DFT results

When an O atom (neighbours Zn at 1.94 Å (which has 4 O), Zn at 2.03 Å (4 O), Zn at 2.11 Å (4 O), In at 2.13 Å (6 O); 3.46 Å from the defect) at an O vacancy (charge +2; the missing O was bonded to 2 In and 2 Zn; nearest metals Zn at 2.1 Å, In at 2.2 Å, In at 2.3 Å, Zn at 2.5 Å and Ga at 2.7 Å) in InGaZnO$_{4}$ quenched into the amorphous state at 3 K ps⁻¹ (spectrum broadened by 1 eV, photon energies calibrated using the experimental ZnO peak) is calculated with r2SCAN with a full core hole (remark: not checked against measurements; a learned potential made the glass; includes a lasting rearrangement of the glass), the O K-edge absorption intensity at the top of peak 1 of 3 (as a cross section) is 1.11 Mb, the peak absorption cross section at the oxygen K edge (2nd peak out of 3) is 0.86 Mb and the O K-edge XANES intensity at the top of peak 3 of 3 (as a cross section) is 0.42 Mb.